Simulation summary

According to DD-PBE0 on HSE06 geometries, the (V_O–V_Ti) defect complex in tetragonal SrTiO₃ (charge -1, spin 1/2, on the O site with 4 Sr and 2 Ti at a mean 2.49 Å, about C1 symmetry, nucleus: Sr with 12 O at 2.64 to 3.02 Å, 3.02 Å from the atom with the most spin) (remark: this charge is never the stable one; some of the distortion may be the host's own; the isotropic part lacks core polarization) has an isotropic HFC of ⁸⁷Sr of 0.61 MHz and a ⁸⁷Sr anisotropic hyperfine coupling b (A∥ = a + 2b) of -0.23 MHz.